Computed values

MACE-MPA-0 (machine-learned potential) gives CoRhAs2S2 (space group P21) a formation energy per atom of -0.5 eV per atom.